{"compound": "monoclinic HfO2", "space_group": "P21/c", "system": "F on O's site next to Nb on Hf's site, charge -1, spin 1/2, on the O site with 3 Hf at a mean 2.08 Å, about C1 symmetry, nucleus: Hf with 6 O at 2.04 to 2.20 Å and 1 F at 2.22 Å, 3.58 Å from the atom with the most spin", "method": "hybrid DFT (HSE06)", "remark": "hardly checked against measurements for such a metal; this charge is never the stable one; the isotropic part lacks core polarization", "isotropic component of the ¹⁷⁷Hf hyperfine tensor [MHz]": 6.34, "¹⁷⁷Hf anisotropic hyperfine parameter b (A∥ = a + 2b) [MHz]": 0.24}